DFT results

A neutral Ge vacancy (site 1 of 4) in Y4Ge7 (space group P21) (44-atom cell, Y-rich) was studied in HSE06 (remark: doubtful: it includes the strain energy of another functional's geometry), where its formation enthalpy equals -1.12 eV. Within HSE06, Sc2Pt4AlSi (space group Amm2) is found to have a calculated electronic band gap of 0.00 eV. Within r2SCAN, Y2Cu2Te (space group P-6m2) is found to have a unit-cell parameter a of 4.119 Å and a c of 7.883 Å. Zr5Te6 (space group P-3m1) was studied in HSEsol, where its near-Fermi-level density of states (DOS, window half-width ≈ 0.4 eV) equals 0.410 states/eV per atom. Within PET-OMat-S (machine-learned potential), a neutral Ba monovacancy (11-fold site) in Ba2VS4 (space group P21/m) (relative to the pure elements, supercell of 28 atoms) is found to have a formation enthalpy of 3.47 eV. Within PET-OMat-S (machine-learned potential), Zr4CoAg (space group P4/mmm) is found to have a wavenumber of the lowest-lying optical phonon at the Brillouin zone centre (negative if imaginary) of 59.15 cm⁻¹. A (010)-cut slab of La6Ag5Al (around 8 Å thick, {110} surface in the parent cubic setting, substitutional Zn on the outermost Ag sites) was studied in PBEsol, where its average nearest-neighbour interatomic distance equals 3.140 Å, its thickness excluding van der Waals radii equals 5.141 Å and its distance from a substituted site to the nearest host atom in the film equals 3.082 Å. Cu substituting for Zn in Ni3ZnC (space group Pm-3m) (1 in 8) was studied in r2SCAN+SOC, where its substitution energy equals 0.78 eV.